Mn/Os(0001) (single adatom, B step, triangular microfacet) was studied in transition-state theory on r²SCAN+rVV10 (remark: this method missed its lab check on barriers), where its downhill hop rate across the step edge, per path, 25 °C equals 850 s⁻¹, its downhill hop rate across the step edge, per path, 100 °C equals 68000 s⁻¹, its downhill hop rate across the step edge, per path, 250 °C equals 1e+07 s⁻¹ and its downhill hop rate across the step edge, per path, 400 °C equals 1.6e+08 s⁻¹. Within transition-state theory on PBEsol, Ta/Pt(111) (single adatom, B step, triangular microfacet) (remark: the same calculation in r2SCAN+rVV10 missed its lab check on barriers; the adatom is metastable, as it's lower once it enters or rearranges the surface; a lower route may have been missed) is found to have a downhill hop rate across the step edge, per path, 25 °C of 7.8e-07 s⁻¹, a downhill hop rate across the step edge, per path, 100 °C of 0.0042 s⁻¹, a downhill hop rate across the step edge, per path, 250 °C of 75 s⁻¹ and a downhill hop rate across the step edge, per path, 400 °C of 17000 s⁻¹. Within transition-state theory on PBEsol with r²SCAN+rVV10's prefactor, Pt/Mg(0001) (single adatom, B step, triangular microfacet) (remark: the same calculation in r2SCAN+rVV10 missed its lab check on barriers; the adatom is metastable, as it's lower once it enters or rearranges the surface) is found to have a downhill hop rate across the step edge, per path, 25 °C of 1.2 s⁻¹, a downhill hop rate across the step edge, per path, 100 °C of 340 s⁻¹, a downhill hop rate across the step edge, per path, 250 °C of 200000 s⁻¹ and a downhill hop rate across the step edge, per path, 400 °C of 6.9e+06 s⁻¹. Within transition-state theory on RPBE with PBEsol's prefactor, Pd/Hf(0001) (single adatom, B step, triangular microfacet) (remark: the same calculation in r2SCAN+rVV10 missed its lab check on barriers; the program warned about an electronic state) is found to have a downhill hop rate across the step edge, per path, 25 °C of 5e-09 s⁻¹, a downhill hop rate across the step edge, per path, 100 °C of 7.2e-05 s⁻¹, a downhill hop rate across the step edge, per path, 250 °C of 4.0 s⁻¹ and a downhill hop rate across the step edge, per path, 400 °C of 1700 s⁻¹. Within transition-state theory on r²SCAN+rVV10 with RPBE's prefactor, a single Ni adatom at a close-packed step of fcc Co(100) (remark: this method missed its lab check on barriers) is found to have a downhill hop rate across the step edge, per path, 25 °C of 0.32 s⁻¹, a downhill hop rate across the step edge, per path, 100 °C of 130 s⁻¹, a downhill hop rate across the step edge, per path, 250 °C of 120000 s⁻¹ and a downhill hop rate across the step edge, per path, 400 °C of 5.5e+06 s⁻¹. a single Zn adatom at a close-packed step of Ni(100) was studied in transition-state theory on r²SCAN+rVV10 with RPBE's prefactor (remark: this method missed its lab check on barriers), where its downhill hop rate across the step edge, per path, 25 °C equals 1.1 s⁻¹, its downhill hop rate across the step edge, per path, 100 °C equals 360 s⁻¹, its downhill hop rate across the step edge, per path, 250 °C equals 280000 s⁻¹ and its downhill hop rate across the step edge, per path, 400 °C equals 1.1e+07 s⁻¹. a single Ag adatom at an A step (with a square microfacet) of Ti(0001) was studied in transition-state theory on RPBE with PBEsol's prefactor (remark: the same calculation in r2SCAN+rVV10 missed its lab check on barriers), where its downhill hop rate across the step edge, per path, 25 °C equals 28000 s⁻¹, its downhill hop rate across the step edge, per path, 100 °C equals 960000 s⁻¹, its downhill hop rate across the step edge, per path, 250 °C equals 5.4e+07 s⁻¹ and its downhill hop rate across the step edge, per path, 400 °C equals 5.1e+08 s⁻¹. a single Ni adatom at a close-packed step on the Ir(100) surface was studied in transition-state theory on r²SCAN+rVV10 (remark: this method missed its lab check on barriers; functionals disagree on its spin), where its downhill hop rate across the step edge, per path, 25 °C equals 6.6e-08 s⁻¹, its downhill hop rate across the step edge, per path, 100 °C equals 0.00063 s⁻¹, its downhill hop rate across the step edge, per path, 250 °C equals 22 s⁻¹ and its downhill hop rate across the step edge, per path, 400 °C equals 7200 s⁻¹. a single Pd adatom at a close-packed step of Ta(110) was studied in transition-state theory on RPBE with PBEsol's prefactor (remark: the same calculation in r2SCAN+rVV10 missed its lab check on barriers), where its downhill hop rate across the step edge, per path, 25 °C equals 5.4e-05 s⁻¹, its downhill hop rate across the step edge, per path, 100 °C equals 0.11 s⁻¹, its downhill hop rate across the step edge, per path, 250 °C equals 660 s⁻¹ and its downhill hop rate across the step edge, per path, 400 °C equals 82000 s⁻¹. a single In adatom at an A step (with a square microfacet) of Zn(0001) was studied in transition-state theory on r²SCAN+rVV10 (remark: this method missed its lab check on barriers; only a scale, as the barrier is under 3 kT), where its downhill hop rate across the step edge, per path, 400 °C equals 7.1e+10 s⁻¹. a single Ti adatom at a close-packed step on the Rh(100) surface was studied in transition-state theory on PBEsol (remark: the same calculation in r2SCAN+rVV10 missed its lab check on barriers), where its downhill hop rate across the step edge, per path, 25 °C equals 1.3e-10 s⁻¹, its downhill hop rate across the step edge, per path, 100 °C equals 3.9e-06 s⁻¹, its downhill hop rate across the step edge, per path, 250 °C equals 0.49 s⁻¹ and its downhill hop rate across the step edge, per path, 400 °C equals 330 s⁻¹. Within transition-state theory on RPBE with PBEsol's prefactor, a single Mg adatom at a close-packed step on the V(110) surface (remark: the same calculation in r2SCAN+rVV10 missed its lab check on barriers) is found to have a downhill hop rate across the step edge, per path, 25 °C of 1.0 s⁻¹, a downhill hop rate across the step edge, per path, 100 °C of 320 s⁻¹, a downhill hop rate across the step edge, per path, 250 °C of 220000 s⁻¹ and a downhill hop rate across the step edge, per path, 400 °C of 8.4e+06 s⁻¹. Within transition-state theory on PBEsol, a single Sn adatom at a close-packed step of Nb(110) (remark: the same calculation in r2SCAN+rVV10 missed its lab check on barriers) is found to have a downhill hop rate across the step edge, per path, 25 °C of 0.00022 s⁻¹, a downhill hop rate across the step edge, per path, 100 °C of 0.36 s⁻¹, a downhill hop rate across the step edge, per path, 250 °C of 1600 s⁻¹ and a downhill hop rate across the step edge, per path, 400 °C of 170000 s⁻¹. Within transition-state theory on r²SCAN+rVV10, a single Mg adatom at a B step (with a triangular microfacet) of Au(111) (remark: this method missed its lab check on barriers) is found to have a downhill hop rate across the step edge, per path, 25 °C of 2.5e+07 s⁻¹, a downhill hop rate across the step edge, per path, 100 °C of 2.7e+08 s⁻¹, a downhill hop rate across the step edge, per path, 250 °C of 4e+09 s⁻¹ and a downhill hop rate across the step edge, per path, 400 °C of 1.8e+10 s⁻¹.